DFT results

formula & case & functional & remark & stable charge across the gap of monolayer MoS2 [e] \\
\hline
interstitially incorporated H close to where an amorphous HfO$_{2}$ film meets a single layer of MoS$_{2}$ & 0.4 Å into monolayer MoS$_{2}$ from interface 2, bonded to 1 O in charge state +1 and to 1 Hf in charge state -1 & HSE06+D3(BJ) & one site in one model; shallow levels aren't counted & 1 \\
O vacancy with added NH near the interface of amorphous Al$_{2}$O$_{3}$ on single-layer MoS$_{2}$ & within non-crystalline Al$_{2}$O$_{3}$, 1.5 Å from interface no. 1 & TASK & one site in one model; shallow levels aren't counted & 0.00 \\